monoclinic AlIn₂P₃ [C2/m, #12], (001) in-plane biaxial strain of +2.25%
functional: SCAN+rVV10
density of electronic states g(E) within roughly 0.2 eV on either side of the Fermi level: 0.304 states/eV per atom
energy relative to the unstrained structure: 6.791 meV per atom
average in-plane normal stress (+ tensile, − compressive): 2.318 GPa